Calculated properties

crystal & space group & method & volume [Å³ per atom] \\
\hline
Sc7Ag2Te2 & Imm2, #44 & r²SCAN+rVV10 & 23.1 \\
Nb3Tc2 & I4/mmm, #139 & r2SCAN meta-GGA & 16.4 \\
YSn2 & Cmcm & r2SCAN meta-GGA & 26.4 \\
Y6Bi17HfO36 & P1 & r2SCAN meta-GGA & 17.2 \\